Within rev-vdW-DF2, the dissociation of adsorbed SiHBr₂ to adsorbed SiBr₂ and H on Sc/Si-terminated ScSi(010) (unit cell with c < a < b) (remark: not checked against measurements; an adsorbate has partly split) is found to have a ΔE_rxn (species adsorbed separately) of -0.34 eV.
The reaction SiMe3(NMe2) → SiMe3* + NMe2* (dissociative adsorption) on uncovered Ir(111) surface (1.02 nm² cell) was studied in r2SCAN+rVV10 (remark: not checked against measurements), where its E_rxn at the most stable site found (product vs. separated reactants) equals -1.83 eV.
Within rev-vdW-DF2, the elementary step PF* → F* + P* on the (010) face of NiSi, Ni/Si termination, with axes chosen so that b < a < c (remark: not checked against measurements) is found to have a ΔE_rxn (species adsorbed separately) of -1.35 eV.
Within optB88-vdW//rev-vdW-DF2, the CH₃C(CH)O* → CH₂C(CH)O* + H* step on the (001) face of Al/Cu-terminated η2-CuAl, indexed with b < c < a (remark: not checked against measurements) is found to have a ΔE_rxn (species adsorbed separately) of 0.30 eV.
Within RPBE//r2SCAN+rVV10, the reaction N-SiH2(NEt2)* + NH2 → N-SiH2(NH2)* + NEt2 (ligand's substitution by a radical; following N-H* + SiH2(NEt2)2 → N-SiH2(NEt2)* + HNEt2; the grafted Si is bonded to one NH of the surface) on β-Si₃N₄(0001) bearing 6.0 NH₂ groups and 6.0 NH groups per nm² (1.50 nm² cell) (remark: not checked against measurements) is found to have an energy change on going from the separated reactants to the separated products of -1.09 eV, a pre-desorption reaction energy, from separated reactants to adsorbed products of -0.63 eV and an energy needed to release the adsorbed product into the gas phase of -0.46 eV.
Within optB88-vdW//rev-vdW-DF2, the elementary step CC(O)O* → CO₂* + C* over Ru(101̄5) in the presence of 14.8 preadsorbed O* per nm² (1.35 nm² cell) (remark: not checked against measurements; the layer rearranges into a higher form than its reference, and a lower one may exist; the surface itself rearranges; the search may have missed a lower arrangement of the layer) is found to have a ΔE_rxn (species adsorbed separately) of -1.59 eV.
Within rev-vdW-DF2, SiF₃I* dissociation to SiF₃* + I* on the CoSi₂(110) surface exposing both Co and Si (remark: not checked against measurements) is found to have a ΔE_rxn (species adsorbed separately) of -1.19 eV.
Within optB88-vdW//rev-vdW-DF2, the reaction AlCpI* → AlI* + (Cp)* on Al-terminated D023-ZrAl3(110) (remark: this method puts whole depositions too far uphill) is found to have a ΔE_rxn (species adsorbed separately) of 0.22 eV.
The reaction O-Ru(C5H5)* + H2O → O-Ru(OH)* + CpH (co-reactant's ligand exchange; following O-H* + RuCp2 → O-Ru(C5H5)* + CpH; the grafted Ru is bonded to one O and one OH of the surface) on SiO₂(101) surface (α-cristobalite) bearing 4.9 OH/nm² as single silanols (1.63 nm² cell) was studied in rev-vdW-DF2//r2SCAN+rVV10 (remark: not checked against measurements; the product has a lower form), where its energy change on going from the separated reactants to the separated products equals 2.58 eV, its pre-desorption reaction energy, from separated reactants to adsorbed products equals -0.06 eV and its energy needed to release the adsorbed product into the gas phase equals 2.65 eV.
The etch step (*C)3CH + Br(g) → (*C)3C• + HBr(g) (Br• taking H) on diamond(111) with a full monolayer of H on the top C atoms, one each (0.88 nm² cell) was studied in RPBE//r2SCAN+rVV10 (remark: not checked against measurements; without the halogen atom's spin-orbit coupling), where its energy change of reaction, separated reactants to products after desorption equals 0.34 eV.
the reaction Hf(N(CH3)2)3(NH2)(Cp)* + H* → Hf(N(CH3)2)2(NH2)(Cp)* + HN(CH3)2* on Hf/N-terminated HfN(100) was studied in rev-vdW-DF2 (remark: this method puts whole depositions too far uphill), where its ΔE_rxn (species adsorbed separately) equals -0.11 eV.
Within rev-vdW-DF2//r2SCAN+rVV10, the etch step (*Si)GeCl3 + *Ge-Cl → *Si + *Ge + GeCl4(g) (GeCl4 leaving, with a neighbour's Cl; once the site has reacted with 2 Cl2) on Si₀.₅Ge₀.₅(100)(2×1) with two Cl per dimer (one on each atom) (at the Ge that starts bonded to Cl at 2.18, Cl at 2.18, Cl at 2.19, Cl at 2.78 and Si at 2.53 Å, whose 2.53 Å bond breaks, 1.22 nm² cell) (remark: r2SCAN+rVV10 missed its lab check on desorption; includes the strain of a crowded layer; may include the relief of strain in an etched pit; one random arrangement of the alloy) is found to have a rxn energy (to sep. products) of -0.64 eV and an energy required to desorb the volatile reaction product of 0.26 eV.
Within RPBE//r2SCAN+rVV10, the etch step *Sn + *OH + HCl(g) → *Sn-Cl + H2O(g) (HCl turning OH into H2O; once the site has reacted with 1 HCl) on bare rutile SnO₂(110) slab (1.29 nm² cell) (remark: not checked against measurements; sensitive to the slab's thickness) is found to have a ΣE(isolated products) − ΣE(isolated reactants) of 1.00 eV, an energy of the separated products relative to the separated reactants for the best site found of 0.19 eV and an energy change on forming the adsorbed products from the separated reactants of -0.38 eV.
Within optB88-vdW//rev-vdW-DF2, CH₃I* dissociation to CH₃* + I* over Si-terminated HfSi(210) (lattice constants b < c < a) (remark: not checked against measurements) is found to have a ΔE_rxn (species adsorbed separately) of -0.98 eV.
H elimination from adsorbed Si₃H₈ to adsorbed SiH₃SiH₂SiH₂ on Si-terminated PtSi(011) (lattice axes b < a < c) carrying 5.1 F/nm² (1.58 nm² cell) was studied in RPBE//rev-vdW-DF2 (remark: not checked against measurements; it may split as it lands), where its ΔE_rxn (species adsorbed separately) equals 0.21 eV.
the surface reaction MoF₅* + H* → MoF₄* + HF* on the Si-terminated Mo₅Si₃(110) surface was studied in optB88-vdW//rev-vdW-DF2 (remark: this method puts whole depositions too far uphill), where its ΔE_rxn (species adsorbed separately) equals 1.36 eV.
Within HSE06-D3(BJ)//r2SCAN+rVV10 with a ωB97M-V cluster correction, the etch step (*C)3Si• + XeF2(g) → (*C)3SiF + XeF(g) (the dangling bond taking F from XeF2) on H-terminated 4H-SiC(0001) (one H per surface Si atom) (0.98 nm² cell) (remark: not checked against measurements; on the hexagonally stacked one of this polytype's two terraces) is found to have a ΣE(isolated products) − ΣE(isolated reactants) of -4.45 eV, an energy change on forming the adsorbed products from the separated reactants of -4.64 eV and an energy required to desorb the volatile reaction product of 0.18 eV.
Within rev-vdW-DF2, SiClI₂* dissociation to SiI₂* + Cl* on the Ti₅Si₃(0001) surface exposing both Si and Ti (remark: not checked against measurements; the program warned about an electronic state) is found to have a ΔE_rxn (species adsorbed separately) of -1.47 eV.
Within r2SCAN on r2SCAN+rVV10 geometries, the reaction Se-Se + CH3OH → Se-OCH3 + H-Se of one molecule with one Se-Se bond in amorphous GeSe2 (lowest found in a search over such bonds) (remark: the same calculation in r2SCAN+rVV10 missed its lab check on reaction energies; a learned potential made the glass) is found to have an E(product) − E(empty glass) − E(free molecule) of 1.01 eV.
the cleavage of CH₂OH* into CHOH* and H* on the Al/Cu-terminated (101) surface of θ-phase CuAl₂ was studied in RPBE//rev-vdW-DF2 (remark: not checked against measurements), where its ΔE_rxn (species adsorbed separately) equals 0.61 eV.
the reaction Mo(N(CH3)2)* → Mo(CH3NCH2)* + H* on Mo/Si-terminated tetragonal MoSi2(110) was studied in rev-vdW-DF2 (remark: this method puts whole depositions too far uphill), where its ΔE_rxn (species adsorbed separately) equals 0.27 eV.
The reaction O-H* + O-Ta(NMe2)4* → (O)2Ta(NMe2)3* + HNMe2 (later ligand exchange; following O-H* + Ta(NMe2)5 → O-Ta(NMe2)4* + HNMe2; the grafted Ta is bonded to one O of the surface) on hydroxylated (0001) surface of hexagonal La₂O₃ with 10.0 OH groups per nm² (1.20 nm² cell) was studied in HSE06-D3(BJ)//r2SCAN+rVV10 (remark: not checked against measurements), where its net reaction energy to the desorbed, separated products equals 1.09 eV, its reaction energy to separated products at the most favorable site found equals -0.42 eV, its reaction energy with products still adsorbed equals 0.17 eV and its energy needed to release the adsorbed product into the gas phase equals 0.92 eV.
cyclo[C(CH₃)N(CH₃)SiHN(CH₃)]* → cyclo[C(CH₃)N(CH₃)SiN(CH₃)]* + H* on Ni(111) was studied in r2SCAN+rVV10//rev-vdW-DF2 (remark: not checked against measurements), where its ΔE_rxn (species adsorbed separately) equals -0.51 eV.
CH₄* → CH₃* + H* on Cl-precovered, Si-terminated NbSi₂(101̄2) (3.9 Cl/nm²) (1.53 nm² cell) was studied in rev-vdW-DF2 (remark: not checked against measurements), where its ΔE_rxn (species adsorbed separately) equals -0.12 eV.
the dissociation of adsorbed CH₃CH₂I into adsorbed CH₃CHI and H on CO-precovered Rh(111) (9.9 CO per nm²) (1.01 nm² cell) was studied in RPBE//rev-vdW-DF2 (remark: not checked against measurements; the layer rearranges into a higher form than its reference, and a lower one may exist; an adsorbed state may be short-lived), where its ΔE_rxn (species adsorbed separately) equals 1.47 eV.
Within r2SCAN on r2SCAN+rVV10 geometries, the reaction Si-Si + HCl → Si-Cl + H-Si of one molecule with one Si-Si bond in silicon-rich hydrogenated amorphous silicon nitride (SiN:H) with 13% H (modelled as Si52N56H16) (mean over 3 typical bonds) (remark: the same calculation in r2SCAN+rVV10 missed its lab check on reaction energies; the glass is a bond-switching model; many such bonds gave no path; at some sites the attacked bond doesn't fully break) is found to have an E(product) − E(empty glass) − E(free molecule) of 1.16 eV.
The reaction Zr-O + HBr → Zr-Br + H-O of one molecule with one Zr-O bond in ZrO₂ glass (at one 1.94 Å bond picked for a low transition state, with the attacked Zr bonded to 6 O, and the leaving O to 2 Zr at an angle of 150° to the bond) was studied in PBE0-D3(BJ) on r2SCAN+rVV10 geometries (remark: the same calculation in r2SCAN+rVV10 missed its lab check on reaction energies; a learned potential made the glass; other bonds change too; the search is unsure in glasses with a metal; the molecule falls apart with no barrier; the attacked bond doesn't fully break), where its E(product) − E(empty glass) − E(free molecule) equals -0.49 eV.
Within HSE06-D3(BJ)//r2SCAN+rVV10, the etch step (*Ge)GeH3 → *GeH + GeH2(g) (GeH2 leaving; once the site has reacted with 2 H2) on Ge(110), with one H on each top Ge atom (1.36 nm² cell) (remark: r2SCAN+rVV10 missed its lab check on desorption; may include the relief of strain in an etched pit) is found to have a rxn energy (to sep. products) of 1.76 eV.
The etch step *TiF2 + *O + HF(g) + H2O(g) → *TiF2-F + *O-H + H2O(g) (HF splitting its H-F bond over TiF2 and O, with H2O as the proton's relay) on surface-fluorinated rutile TiO₂(110) with F coverages of 5.2 nm⁻² (terminal) and 5.2 nm⁻² (bridging) (at a site where one Ti atom starts bonded to O at 1.86, O at 1.90, O at 1.90, O at 2.02, F at 1.97, F at 1.97 Å, 1.15 nm² cell) was studied in rev-vdW-DF2//r2SCAN+rVV10 (remark: not checked against measurements; sensitive to the slab's thickness; the product is barely a minimum; the surface is metastable, as it has a lower form), where its energy of the adsorbed product state with respect to the separated reactants equals 0.03 eV.
Within r2SCAN+rVV10, the ligand transfer F* + HCOOH → HCOO* + HF, which hands HCOO to a top Al atom (originally bonded to 2 O and 2 F) on amorphous Al2O3 with 7.2 F per nm² (1.11 nm² cell) (remark: not checked against measurements; one patch of a glass that a learned potential made; the ligand ends on another atom; the surface is metastable, as it has a lower form) is found to have a ΔEr from the lowest-energy bound state found to the separated products of 1.30 eV.
Within PBE0-D3(BJ) on r2SCAN+rVV10 geometries, the reaction Sn-O + H2O → Sn-OH + H-O of one molecule with one Sn-O bond in amorphous ZnSnO3 (at one 2.13 Å bond picked as typical, with the attacked Sn bonded to 6 O, and the leaving O to 1 Zn and 2 Sn at angles of 102° and 134° to the bond) (remark: the same calculation in r2SCAN+rVV10 missed its lab check on reaction energies; a learned potential made the glass; other bonds change too; the search is unsure in glasses with a metal; the molecule falls apart with no barrier; the attacked bond doesn't fully break) is found to have an E(product) − E(empty glass) − E(free molecule) of 1.25 eV.
Within r2SCAN+rVV10, the reaction Si-N + HCl → Si-Cl + H-N of one molecule with one Si-N bond in Hf₂Si₂O₅N₂ glass (at one 1.75 Å bond picked for a low transition state, with the attacked Si bonded to 2 O and 2 N, and the leaving N to 3 Si at angles of 110° and 120° to the bond) (remark: this method missed its lab check on reaction energies; a learned potential made the glass; other bonds change too; the search is unsure in glasses with a metal; the attacked bond doesn't fully break) is found to have an E(product) − E(empty glass) − E(free molecule) of 0.44 eV.